GGA-PBE gives AgO₂Y [P6₃/mmc, No. 194] a ΔEf of -2.32 eV per atom.
PW91 predicts that Cd₅S₂Se₂Te [R3̄m, No. 166] has a N(E) within ~0.2 eV of EF of 0.141 states/eV per atom.
r²SCAN gives Cd₂S₃SeZn₂ [R3m, No. 160] (+3% strain applied along the [0001] axis) a length of lattice vector a of 3.969 Å, a cell length c of 82.48 Å, a density of 4.698 g cm⁻³, a mean NN distance of 2.448 Å, a distance from cadmium to the closest atom in its first coordination shell of 2.526 Å and a d_max from Cd to its first coordination shell of 2.652 Å.
PBE+D3(BJ) gives CdGa₂O₆Sn [P3̄m1, No. 164] a volume per atom of 12.5 Å³ per atom.
HSE06@PBE gives Cl₃Li₆N [I4/m, No. 87] (lattice parameters set to Li₆NBr₃ values) a computed band-gap energy of 3.29 eV.
SevenNet-0 (machine-learned potential) predicts that AsIn₄PSb₂ [R3m, No. 160] has a volume per atom of 32.2 Å³ per atom.
RPBE gives AlGaInP₃ [P3m1, No. 156] a volume per atom of 23.4 Å³ per atom.
HSEsol gives cubic Ag2O [Pn-3m] a computed band-gap energy of 1.19 eV. Experiment gives it a band gap of 1.2 eV (approximate value).
GGA-PBEsol gives Li₂S₄SnSr [I4̄2m, No. 121] (+1.2% strain applied along the [100] axis) a hole conductivity effective mass (directional harmonic mean) of 0.764 m_0, a strain-induced change in total energy of 0.647 meV atom⁻¹ and an axial stress under uniaxial loading (tensile positive) of 0.795 GPa.
HSE06@PBE gives LiPS₃ [C2/m, No. 12] (+1% strain applied along the [010] axis) a computed direct gap Eg,dir of 3.191 eV.
GLLB-SC predicts that CsO [Immm, No. 71] (uniaxial strain ∥ [001]: +3%, transverse dimensions constant) has a conduction-band effective mass of 0.74 m_0.
GGA-PBE gives Hf₂MgNb [Pmm2, No. 25] a ΔEf of 0.18 eV per atom.